Simulation summary

1. HfZrO4 [P-1], Ge on Zr's site, an ordered alloy: r2SCAN with HSE06 band edges lowest stable charge -2 e
2. rhombohedral GaInZnO₄ [R3m, #160], sodium-for-zinc substitution (Na_Zn): HSE06 hybrid DFT (remark: a lower state may be missing; a further charge may be stable; not checked against measurements) lowest stable charge -1 e